Computed values

Crystal	Theory	Result
CH3CH(C)NCHCNCCH2 on Ni(111)	rev-vdW-DF2	shortest bond from adsorbate C to surface Ni 1.83 Å; shortest bond from adsorbate N to surface Ni 1.92 Å; longest C-C bond length within the adsorbate 1.53 Å; longest C-N bond length within the adsorbate 1.49 Å
CCCCC adsorbed on Al/Ni-terminated NiAl(110)	rev-vdW-DF2	shortest bond from adsorbate C to surface Ni 1.95 Å; shortest bond from adsorbate C to surface Al 2.13 Å; longest C-C bond length within the adsorbate 1.35 Å
CH3CH(CH3)NCHCHNC(CH2)CH3 adsorbed on Ni-terminated δ-Ni2Si(100) (axes b < a < c)	rev-vdW-DF2	shortest bond from adsorbate C to surface Ni 2.04 Å; shortest bond from adsorbate N to surface Ni 2.04 Å; shortest bond from adsorbate N to surface Si 1.84 Å; shortest bond from adsorbate H to surface Ni 1.78 Å; longest C-C bond length within the adsorbate 1.53 Å; longest C-N bond length within the adsorbate 1.50 Å